Simulation summary

LaAlO3 (space group R-3c), Sn migration by the interstitial mechanism, rhombohedral, charge 0 by r2SCAN (remark: r2SCAN's barrier changed by -0.60 eV from the smaller supercell to the larger, so it may not be converged in the cell's size) => three-dimensional migration energy 1.90 eV
AlIr4Sr2Si3 (space group P-4m2, #115), (100) surface plane, top layer SrIr2Si2, then SrIr2AlSi by r2SCAN => vacuum work function 3.70 eV
BaCu2SnSe4 (space group Ama2), (011) surface, ending in Se over Ba2Se2 and, on the other side, ending in Se over 2 Cu by r²SCAN+rVV10 => average surface energy 0.54 J m⁻², mean direction-averaged surface stress (tensile positive) 0.3 N/m
BeZnSi2As4 (space group I-4), (001) surface, ending in half a plane of ZnSi over 2 As, from the bulk band edges by r2SCAN => CBM depth below vacuum 3.29 eV
Ga3CuAs2Te2 (space group P-4m2, #115), (114) surface plane, top layer Ga3CuAs2Te2, then Ga3CuAs2Te2, from the bulk band edges by HSE06 => CBM depth below vacuum 4.06 eV
NiTiO3 (space group R3c), (11-20) surface, ending in O over O and O by r²SCAN+U => displacement of surface oxygen atoms away from the middle of the slab -0.71 angstrom
CuP2 (space group P2_1/c, #14) by r2SCAN => E_above_hull 0.0 meV atom⁻¹, E_coh 3.72 eV/atom, mass density 4.35 g/cc [experiment: density 4.2 g/cm³]
NaLaGa4S8 (space group Fddd), Tb on Na's site, in the growth that favours it most by r²SCAN with HSE06 band edges (remark: further charges may be stable) => defect formation energy at mid-gap 0.06 eV